Computed values

PBEsol+D3(BJ) run on MgCdZn2O4 (Amm2) finished: electron band mass = 0.17 m_e